Computed values

- interstitial carbon near the 4H-SiC(1-100)/SiO2 interface, 0.1 Å into the amorphous SiO2 from interface 1, bonded to 1 C + 1 O + 1 Si at charge +2, bonded to 1 C + 3 Si at charge -2: HSE06 (remark: one site in one model; a metastable level; includes a wider rearrangement of the stack; this method missed its lab check; includes rebonding) optical charge-transition level from charge +1 to 0, relative to the 4H-SiC VBM 2.17 eV, Franck-Condon shift in the final state of the +1 → 0 charge transition 1.33 eV, total mass-weighted displacement, +1/0 14.3 amu^½ Å